{"formula": "substitutional fluorine impurity (F_O) in low-density (4.75 g cm⁻³) amorphous InGaZnO4", "case": "fourfold O site in the pristine host, with Ga at 1.86 Å and Zn at 1.96, 2.00 and 2.07 Å", "xc": "HSE06 (relaxed in HSE06)", "remark": "a learned potential made the glass; not checked against measurements; one site in one model", "(+1/−1) thermodynamic transition level below the conduction band edge [eV]": -0.37}